TiAg2S3 (Cmc2_1); DFT-PBEsol; lowest q = 0 optical phonon frequency ν_opt (minus sign if imaginary) 42.95 cm^-1
Zn2SrF6 (P-31m), -2% uniaxial strain along [1-100]; DFT-r2SCAN; lowest q = 0 optical phonon frequency ν_opt (minus sign if imaginary) 93.14 cm^-1; average high-frequency dielectric constant 2.184; long-wavelength index of refraction (isotropic average) 1.478
CsInBr2 (R-3m); DFT-r2SCAN; lowest q = 0 optical phonon frequency ν_opt (minus sign if imaginary) 23.82 cm^-1; average high-frequency dielectric constant 3.427; long-wavelength index of refraction (isotropic average) 1.851; birefringence (n_e − n_o) -0.087
Zn3Cu (I4/mmm); DFT-HSE06; lowest q = 0 optical phonon frequency ν_opt (minus sign if imaginary) 131.2 cm^-1
Ti2Sn2O7 (C2/m); MACE-MPA-0 (machine-learned potential); lowest q = 0 optical phonon frequency ν_opt (minus sign if imaginary) 94.99 cm^-1
Sn4S5 (I4/m), +2.4% biaxial strain in the (110) plane; PET-OMAD-S (machine-learned potential); lowest q = 0 optical phonon frequency ν_opt (minus sign if imaginary) 53.99 cm^-1
CoMoNb2 (P4/mmm), +3.6% uniaxial strain along [001]; DFT-r2SCAN; lowest q = 0 optical phonon frequency ν_opt (minus sign if imaginary) 103.9 cm^-1
InAgSe2 (R-3m), -1.5% uniaxial strain along [1-100]; DFT-r2SCAN; lowest q = 0 optical phonon frequency ν_opt (minus sign if imaginary) 29.42 cm^-1
In7N2P4As (R3m), -0.75% uniaxial strain along [11-20]; DFT-PBEsol; lowest q = 0 optical phonon frequency ν_opt (minus sign if imaginary) 27.16 cm^-1
Te2As2Se (R-3m); MACE-MPA-0+D3(BJ) (machine-learned potential); lowest q = 0 optical phonon frequency ν_opt (minus sign if imaginary) 60.57 cm^-1
AlIn2P2As (Cm), at 0.5 GPa; SevenNet-0+D3(BJ) (machine-learned potential); lowest q = 0 optical phonon frequency ν_opt (minus sign if imaginary) 43.63 cm^-1
AlAuS2 (C2/c), +1.5% biaxial strain in the (001) plane; DFT-PBEsol; lowest q = 0 optical phonon frequency ν_opt (minus sign if imaginary) 54.89 cm^-1
HgMgO2 (R-3m); vdW-DF-C09; lowest q = 0 optical phonon frequency ν_opt (minus sign if imaginary) 121.4 cm^-1
BaRaSe2 (R-3m), on the lattice of RaSrSe2; DFT-HSE06; lowest q = 0 optical phonon frequency ν_opt (minus sign if imaginary) 72.19 cm^-1
Al6N5P (P31m), -1.2% biaxial strain in the (0001) plane; DFT-r2SCAN; lowest q = 0 optical phonon frequency ν_opt (minus sign if imaginary) 208.7 cm^-1; directionally averaged lattice thermal conductivity κ_L at 300 K 90.45 W m⁻¹ K⁻¹; κ_L (⊥ c, 300 K) 88.54 W m⁻¹ K⁻¹; lattice thermal conductivity in the c direction at 300 K 94.28 W m⁻¹ K⁻¹; mean phonon thermal conductivity κ_ph at 300 K, excluding phonon-isotope scattering 90.49 W m⁻¹ K⁻¹
In2ScYN4 (R-3m); DFT-r2SCAN; lowest q = 0 optical phonon frequency ν_opt (minus sign if imaginary) 87.24 cm^-1; directionally averaged lattice thermal conductivity κ_L at 300 K 9.585 W m⁻¹ K⁻¹; κ_L (⊥ c, 300 K) 10.93 W m⁻¹ K⁻¹; lattice thermal conductivity in the c direction at 300 K 6.898 W m⁻¹ K⁻¹; mean phonon thermal conductivity κ_ph at 300 K, excluding phonon-isotope scattering 9.594 W m⁻¹ K⁻¹
Cu2ZnGeTeSe3 (Cm); DFT-r2SCAN; lowest q = 0 optical phonon frequency ν_opt (minus sign if imaginary) 59.97 cm^-1
ScBiO3 (Cc), +3% biaxial strain in the (100) plane; DFT-r2SCAN; lowest q = 0 optical phonon frequency ν_opt (minus sign if imaginary) 52.68 cm^-1; average high-frequency dielectric constant 5.111; long-wavelength index of refraction (isotropic average) 2.261
SnIn2ZnN4 (I-4), +4.5% shear strain between [100] and [001]; PET-OMat-S+D3(BJ) (machine-learned potential); lowest q = 0 optical phonon frequency ν_opt (minus sign if imaginary) 121.3 cm^-1
CaMgScIn (F-43m); DFT-HSE06; lowest q = 0 optical phonon frequency ν_opt (minus sign if imaginary) 125.3 cm^-1
ZrMoS4 (Pmmn); rVV10; lowest q = 0 optical phonon frequency ν_opt (minus sign if imaginary) 22.43 cm^-1
AlIn3P3Sb (Pmm2), +3% biaxial strain in the (100) plane; DFT-PBEsol; lowest q = 0 optical phonon frequency ν_opt (minus sign if imaginary) 60.28 cm^-1
W2ZrTa3 (P4/mmm), +2% uniaxial strain along [001]; DFT-r2SCAN; lowest q = 0 optical phonon frequency ν_opt (minus sign if imaginary) 58.52 cm^-1
MoReTaP3 (Cm); PET-MAD-S 1.6 (machine-learned potential); lowest q = 0 optical phonon frequency ν_opt (minus sign if imaginary) 113.0 cm^-1